First-principles data

Crystal; System; Method; Remark; Reaction energy with the products still adsorbed, referenced to the separated reactants [eV]; Reaction energy to the fully separated products, referenced to the separated reactants [eV]
a-HfO2 with a surface OH coverage of 6.7 per nm²; "reaction O-[C3H9Si]* + InMe3 → O-InMe2* + [C3H9Si]Me (InMe3 = trimethylindium) at a full inhibitor layer of (dimethylamino)trimethylsilane (bound by SiMe3(NMe2) + H* → SiC3H9* + C2H7N; 2.5 per nm²), 1.19 nm² cell"; r²SCAN+rVV10; "not checked against measurements; one patch of a glass that a learned potential made"; -1.01; -0.48